Computed values

Compound & Space group & Case & Functional & Result \\
\hline
(110) RuIr3 surface & P4/mmm, #123 & film thickness 3.8 Å & mBEEF & DOS within ~0.2 eV of E_F 1.729 states/eV per atom \\
(100) UAsTe surface & P4/nmm, #129 & film thickness 8.1 Å & LDA & DOS within ~0.2 eV of E_F 2.798 states/eV per atom; spin polarisation in the vicinity of the Fermi level 97.63 %; maximum local spin moment 1.861 μB \\
(0001) Fe4Co surface & P-3m1, #164 & film thickness 19.2 Å & HSE06 & DOS within ~0.2 eV of E_F 0.845 states/eV per atom \\
RuIrPd & P3m1 & (11-20) surface, 6.8 Å film & PBEsol & DOS within ~0.2 eV of E_F 1.369 states/eV per atom \\